Computed values

According to DFT (r2SCAN), amorphous InGaZnO with metal composition In:Ga:Zn = 2:2:1 in atomic ratio (remark: a learned potential made the glass) has a mean number of nearest neighbours around O of 3.41. At the RPBE//r²SCAN+rVV10 level, the etch step (*N)2GeF2 + HF(g) + H2O(g) → (*N)GeF3···*NH + H2O(g) (HF adding across the Ge-N back bond, with H2O as the proton's relay; once the site has reacted with 1 HF; Ge in place of the reacting Si atom; the site also has a dative bond to *NH2) on β-Si3N4(0001) with 6.0 NH2 and 6.0 NH per nm² (1.50 nm² cell) (remark: r2SCAN+rVV10 missed its lab check on barriers) shows an ETS (relative to separated reactants) of 0.47 eV and a reverse barrier height measured from the adsorbed product state of 0.61 eV. At the DFT (r2SCAN) level, Si-for-Ti substitution at the (101) twin interface in TiSi2 with the C54 structure (one antisite atom per 0.80 nm², with a the shortest axis and c the longest) (remark: not checked against measurements; the host has moments that may be an artifact) shows a Rice-Wang change in work of separation per antisite atom, with the antisite atom at its most stable site on either fracture surface (negative = embrittling) of -2.75 eV, a ΔW_sep, antisite at its most stable fracture-surface site (either surface), per unit area of -0.55 J m⁻² and a free-surface segregation energy in TiSi2, antisite at its most stable site on either fracture surface, referenced to a bulk substitutional site (negative if bound) of -3.29 eV. According to r²SCAN+rVV10, tetrakis(ethylmethylamido)hafnium adsorbed on a full inhibitor layer of butylphosphonic acid (bound by BuPO3H2 → PC4H10O3* + ½ H2; 5.4 per nm²), less one molecule per cell, on pristine W(110) (1.48 nm² cell) (remark: not checked against measurements; the reference layer relaxed to a lower form) has a molecular adsorption energy (negative if bound) of -0.71 eV. At the harmonic transition-state theory on rev-vdW-DF2 level, the fragmentation of adsorbed RuH(PF3)2 into RuH(PF3) and PF3 adspecies on Al-terminated RuAl(100) (remark: this method missed its lab check on barriers; only an estimate, as no saddle converged) shows a log10(k1/s⁻¹), forward step, T = 200 °C of -6.9, a log10(k1/s⁻¹), forward step, T = 300 °C of -3.2 and a log10(k1/s⁻¹), forward step, T = 400 °C of -0.6. At the DFT (r2SCAN) level, Nb (space group Im-3m) (in shear on (123) along [-1-11], other stresses relaxed) shows a shear stress based on instantaneous area at a shear strain γ of 1.4% of 0.24 GPa. At the ωB97M-V//r²SCAN+rVV10 level, the reaction Sc* + 3 F* + 3 CH3OH(g) → Sc vacancy + Sc(OCH3)3(g) + 3 HF(g) at a top Sc atom (originally bonded to 5 F) on ScF3(100) (5-fold-coordinated site) (1.62 nm² cell) (remark: r2SCAN+rVV10 missed its lab check on which materials etch; the vacancy's form may be peculiar to r2SCAN+rVV10) shows an overall energy of reaction per atom etched of 7.05 eV. At the ωB97M-V/C-PCM//B3LYP-D4 level, the cleavage of the Ge–Ge bond in GeF3-GeH3 (Ge cluster model) by F⁻ in aqueous solution (3 further explicit waters, etchant at 1 mol/L, associative path) (remark: this method missed its lab check; the change with temperature is unreliable; ωB97M-V's barriers for Ge and SiGe are far above those from measured etch rates) shows a base-10 logarithm of the per-bond Eyring rate in s⁻¹ at 80 °C and an etchant concentration of 1 mol L⁻¹ of -8.2. At the hybrid DFT (HSE06) level, Ga (space group Cmcm) (remark: not checked against measurements; the lattice has imaginary phonons at 295 K in one or more functionals) shows a Sharvin conductance per unit area through the (001) plane of 1.23 ×10¹⁵ S/m², a Sharvin conductance per unit area through the (100) plane of 0.918 ×10¹⁵ S/m², a Sharvin conductance per unit area through the (010) plane of 0.982 ×10¹⁵ S/m², a Sharvin conductance per unit area through the (110) plane of 0.934 ×10¹⁵ S/m², a Sharvin conductance per unit area through the (101) plane of 1.11 ×10¹⁵ S/m² and a Sharvin conductance per unit area through the (011) plane of 1.17 ×10¹⁵ S/m². At the binary-encounter-Bethe (BEB) theory on Hartree-Fock orbitals with an ωB97M-V threshold level, gaseous AlMeBr (name: bromo(methyl)aluminium) (remark: not checked against measurements) shows a k_ion (Maxwellian electrons, kBT = 2 eV) of 6.3e-16 m³/s, a k_ion (Maxwellian electrons, kBT = 3 eV) of 3.8e-15 m³/s, a k_ion (Maxwellian electrons, kBT = 5 eV) of 2e-14 m³/s and a k_ion (Maxwellian electrons, kBT = 10 eV) of 8.9e-14 m³/s. At the DFT (LDA) level, magnesium- and zirconium-codoped wurtzite AlN, with 16.7% and 16.7% of cation sites occupied, respectively ((0001) film at +1% biaxial strain, one quasi-random Al32Mg8Zr8N48 cell) (remark: the same calculation in r2SCAN+rVV10 missed its lab check) shows an ion-clamped dielectric constant perpendicular to c of 5.34 and a high-frequency dielectric constant parallel to the c axis of 5.62. At the DFT (r2SCAN) level, an O atom (bonded to 2 In and 1 Ga; 2.65 Å from the defect) at an O vacancy (charge +2; the missing O was bonded to 1 In, 1 Ga and 1 Zn; nearest metals In at 2.3 Å, Zn at 2.4 Å, Ga at 2.7 Å, Zn at 2.9 Å and Zn at 3.5 Å) in underdense amorphous InGaZnO4 of density 4.75 g/cm³ (remark: not checked against measurements; a learned potential made the glass; includes a lasting rearrangement of the glass; without the cell's charged background, about 0.2 eV higher per unit of positive charge; with the core hole its sign may differ) shows an initial-state contribution to the O 1s binding energy shift from the average over O atoms in the defect-free film of 0.47 eV and an O 1s binding energy shift without final-state effects, relative to the same atom in the absence of the defect of 0.46 eV. According to r²SCAN+rVV10, the reaction SiHCl3(g) → SiCl3* + H* (dissociative adsorption; SiCl3 goes to the C atom and H to the Si atom) at an atom of a step's edge and the lower terrace's nearest (bare Si and bare C) on otherwise H-covered 4H-SiC(000-1) with bilayer steps (2.62 nm² cell) (remark: this method missed its lab check on barriers; no saddle was found) has an energy barrier measured from the start of the path of 0.00 eV. According to HISS, an O vacancy in amorphous In-Ga-Zn oxide (In:Ga:Zn = 3:1:2) (168-atom sample no. 1) (remark: a learned potential made the glass; not checked against measurements; corrected for the glass's own relaxation) has an energy of the conduction band minimum relative to the (+2/0) transition level, between each charge state's most favourable site of -0.34 eV. At the r²SCAN+rVV10 level, the reaction Hf(NEtMe)4 → Hf(NEtMe)3* + NEtMe* (Hf(NEtMe)4 = tetrakis(ethylmethylamido)hafnium) on pristine Cu(111) (1.48 nm² cell) shows a Bader net atomic charge of the reacting Cu at the saddle point of 0.18 e, a Bader net atomic charge of the reacting Hf at the saddle point of 2.27 e and a Bader net atomic charge of the reacting N at the saddle point of -1.13 e. According to r²SCAN+rVV10 on rescaled PBEsol geometries, the (111) surface of CoSi2 (fluorite structure, unreconstructed, terrace ending in a whole Si-Co-Si layer) (remark: not checked against measurements) has a surface energy γ of 2.0 J m⁻². According to DFT (r2SCAN), an O atom (neighbours In at 2.09 Å (which has 6 O), In at 2.11 Å (6 O), In at 2.19 Å (5 O); 3.45 Å from the defect) at an O vacancy (charge 0; the missing O was bonded to 4 In; nearest metals In at 2.1 Å, In at 2.2 Å, In at 2.6 Å, In at 2.7 Å and Zn at 3.3 Å) in amorphous indium zinc oxide with an atomic In:Zn ratio of 5:1 (remark: such values missed their lab check; a learned potential made the glass; the structure isn't a minimum in HSE06) has an oxygen-17 quadrupolar coupling C_Q of 5.22 MHz and an asymmetry ηQ of the quadrupole coupling tensor of 0.69. According to ωB97X-D3(BJ), the reactant complex of the gas-phase reaction Ru(C2H5)Cp(CO)2 + C6H5OH → Ru(OC6H5)(C2H5)(CO)2 + CpH (singlet; second reactant: a molecular model of a phenolic hydroxyl; surface modeled: an oxidised carbon mask, or a resist) has a H-C internuclear distance for the bond formed in going from reactants to products of 4.00 Å and a bond order (Mayer) of the H–C bond formed on going from reactants to products of 0.00. According to r²SCAN+rVV10, WCl6 on the bare TiN(100) surface (coverage 0.86 per nm², intact) (remark: at best metastable, as a reacted form is lower in r2SCAN+rVV10) has a shortest interfacial Cl-Ti bond, adsorbate Cl to substrate Ti of 2.50 Å and a largest Δd(W-Cl) on adsorption of 0.194 Å. At the HSE06 on r²SCAN+rVV10 geometries level, the 180° domain wall on (21-30) in wurtzite AlN (an IDB* with a kink every 2½ cells, whose step moves those kinks, at +2% biaxial strain across the polar axis) (remark: not checked against measurements) shows a γDW of 255.2 mJ/m² and an activation energy per unit area for moving the entire domain wall one step of 160.2 mJ/m². At the r²SCAN+rVV10 level, Sb adatom on a free-standing 1T-ZrS2 monolayer with a nearest-neighbour S divacancy across the layer, one vacancy in the top and one in the bottom face (where it lands) (remark: this method missed its lab check) shows a perpendicular distance from the mid-plane of the sheet of 1.92 Å. At the RPBE//rev-vdW-DF2 level, the elementary step AlH2(CH3)* + * → AlH(CH3)* + H* on Al3Ti(110) with Al termination (remark: this method puts whole depositions too far uphill) shows a reaction energy with each species adsorbed separately of 0.12 eV. According to rev-vdW-DF2, solid Ga2(C11H24Te2)Cl6 (C11H24Te2 has SMILES CC(C)(C)[Te]CCC[Te]C(C)(C)C) (molecular crystal, space group P-1, 2 formula units per primitive cell) (remark: this method missed its lab check on differences between like compounds; this functional's sublimation energies depend on the pseudopotentials) has a ΔE_sub (static, no vibrations) of 196.9 kJ/mol, a molar enthalpy of sublimation at T = 298 K of 191.4 kJ/mol, a rigid-molecule static sublimation energy (in-crystal molecular geometry) of 217.7 kJ/mol and an energy change upon gas-phase geometry optimization of a molecule extracted from the crystal of -20.9 kJ/mol. At the harmonic transition-state theory on r²SCAN+rVV10//rev-vdW-DF2 level, MoO(OH)Cl2* + H* -> MoOCl2* + H2O* on Mo (110) (remark: the same calculation in rev-vdW-DF2 missed its lab check on barriers; the saddle is only one stage's, and another may be higher; DFT didn't follow the whole path; further bonds break past the saddle) shows a log10 of the forward rate constant in site⁻¹ s⁻¹ at 200 °C and unit coverages of -4.8, a log10 of the forward rate constant in site⁻¹ s⁻¹ at 300 °C and unit coverages of -1.6, a log10 of the forward rate constant in site⁻¹ s⁻¹ at 400 °C and unit coverages of 0.7 and a 300 °C reverse rate constant per site at unit coverages, log10(k/s⁻¹) of 9.6. According to LDA on r²SCAN+rVV10 geometries, the 180° domain wall on (100) in polar orthorhombic (Pca21) HfO2 (with the tetragonal pattern kept and the polar layers in register, at -3% biaxial strain across the polar axis) (remark: not checked against measurements) has a γDW of 319.7 mJ/m² and a barrier for rigid one-step wall motion, O staying in its cation tetrahedron of 76.8 mJ/m². According to DFT (r2SCAN), an O atom (bonded to 1 In, 2 Ga and 1 Zn; 2.52 Å from the defect) at an O vacancy holding one H (charge +1; as H on metal; the missing O was bonded to 1 In and 2 Ga; nearest metals Ga at 1.8 Å, In at 2.1 Å, Ga at 2.8 Å, Ga at 3.2 Å and Ga at 3.2 Å) in amorphous In-Ga-Zn oxide (In:Ga:Zn = 1:3:2) (remark: not checked against measurements; a learned potential made the glass; without the cell's charged background, about 0.2 eV higher per unit of positive charge; with the core hole its sign may differ) has an initial-state contribution to the O 1s binding energy shift from the average over O atoms in the defect-free film of 0.15 eV and an O 1s binding energy shift without final-state effects, relative to the same atom in the absence of the defect of 0.01 eV. At the optB88-vdW//rev-vdW-DF2 level, adsorbed CH3CH2CH3 on Si-terminated Mo3Si(110) (remark: the same calculation in rev-vdW-DF2 missed its lab check) shows an adsorption energy E_ads (negative = bound) of -0.43 eV and a formation energy relative to CH4(g) and H2(g) of 0.91 eV. At the ωB97M-V/SMD//B3LYP-D4 with no outer waters level, aqueous-phase [ScCl(H2O)7]2+ (square antiprismatic, singlet) shows a q_IAO(Sc) of 1.38 e, an IAO charge q(Cl) of the ligand atom of -0.58 e, an IAO charge per coordinated H2O (avg.) of 0.17 e and a partial charge on the most positive H atom from intrinsic atomic orbital analysis of 0.438 e. At the HSE06 (relaxed in HSE06) level, H interstitial in 5:1:3 (In:Ga:Zn) amorphous In-Ga-Zn oxide (168-atom sample no. 5) (remark: a learned potential made the glass; the activation energy is too high, to judge by measurements) shows a percolation threshold energy for long-range hopping above the most stable site, charge state +1 of 1.62 eV. According to ωB97M-V//ωB97X-D3(BJ), the gas-phase dissociative ionization e⁻ + NbO(OMe) → Nb(OMe)⁺ + O + 2 e⁻ (remark: not checked against measurements) has an Eth (thermochemical, 0 K) of 13.48 eV. At the HSE06 (partly with r²SCAN force constants) + T-matrix and Boltzmann transport level, F on P's site in zinc-blende BP (space group F-43m) (neutral, F relaxed off the site, 1e20 defects/cm³, 300 K, relaxation-time approximation) (remark: the same calculation in r2SCAN missed its lab check; from a small supercell, whose images affect the defect strongly) shows a phonon frequency at 50% thermal conductivity accumulation of 2.7 THz and a Λph at 50% cumulative κph of 780 nm. According to B2GP-PLYP-D3(BJ)//ωB97X-D3(BJ), the process TaH2Cl3(g) + e⁻ → TaH2Cl2(g) + Cl⁺(g) + 2e⁻ (remark: not checked against measurements) has an Eth (thermochemical, 0 K) of 17.12 eV.